DD-RSH-CAM with spin-orbit coupling gives AgBiO2 in P21/m a computed excess of the least direct gap over the band gap by DD-RSH-CAM of 0.51 eV.